Calculated properties

* ordered Zr$_{0.5}$Ti$_{0.5}$N (P4mm), S atom occupying a N lattice site (S$_{N}$) (site 3 of 6), 1 in every 24 substituted: rev-vdW-DF2 density of states within about 0.4 eV of the Fermi level 0.423 states/eV per atom
* Rb$_2$MoBr$_5$I (I4mm), neutral missing Mo atom (v$_{Mo}$), 36 atoms/cell: r2SCAN+rVV10 density of states within about 0.4 eV of the Fermi level 0.352 states/eV per atom, spin polarisation near the Fermi level 81.30 %, net spin moment of the cell 6.001 μB, largest spin moment on one atom 1.703 μB
* La2AuAl7 (P4mm): r2SCAN+SOC density of states within about 0.4 eV of the Fermi level 0.347 states/eV per atom
* Ta$_7$Cu$_6$ (R$\bar{3}$m), Zr atom occupying a Ta lattice site (Zr$_{Ta}$) (12-fold site), 1 in every 28 substituted: DFT (r2SCAN) density of states within about 0.4 eV of the Fermi level 0.722 states/eV per atom
* NbPd$_{14}$Zn (P4/mmm): hybrid DFT (HSE06) density of states within about 0.4 eV of the Fermi level 0.626 states/eV per atom
* Au$_2$InSb (Pm): DFT (r2SCAN) density of states within about 0.4 eV of the Fermi level 0.383 states/eV per atom
* rock-salt InP (Fm-3m), Te substituting for P, 1 in 27: DFT (r2SCAN) (remark: doubtful) density of states within about 0.4 eV of the Fermi level 0.373 states/eV per atom
* Ti$_6$Pt$_7$Al$_{16}$ (Fm$\bar{3}$m), Co atom occupying a Pt lattice site (Co$_{Pt}$) (site 1 of 2), 1 in every 7 substituted: DFT (PBEsol) density of states within about 0.4 eV of the Fermi level 0.358 states/eV per atom